Simulation summary

## La₂AuAl (space group P2₁/m, #11)
r2SCAN meta-GGA results
formation energy: -0.62 eV per atom

## Ca₂CdN₂ (space group I4/mmm, #139)
r2SCAN meta-GGA results
formation energy: -0.68 eV per atom